Q: What does r²SCAN give for the Mo-Ni-Pt compound MoNiPt₄ (P2/c)?
A: The average volume per atom is 14.7 Å^3/atom.

Q: What does r2SCAN+rVV10 give for HgCdS₂ (mercury cadmium sulfide) (P3m1)?
A: The average volume per atom is 25.3 Å^3/atom.

Q: What does r²SCAN give for RhZnGe (rhodium zinc germanide) (P4/nmm)?
A: The average volume per atom is 14.8 Å^3/atom.

Task: estimate the r²SCAN result for Hf5Zn3 (P4/mmm).
Answer: average volume per atom 19.1 Å^3/atom

Task: estimate the r²SCAN result for AgTi₄S₈ (silver titanium sulfide) (R-3m).
Answer: average volume per atom 20.6 Å^3/atom

Q: What does r²SCAN give for LaSe₂F (C2/m)?
A: The average volume per atom is 22.9 Å^3/atom.

Q: What does r2SCAN+U give for NaMgNiAtO6 (P312)?
A: The average volume per atom is 14.1 Å^3/atom.

Q: What does r²SCAN give for Ir4PtGa5 (P4/mmm)?
A: The average volume per atom is 14.1 Å^3/atom.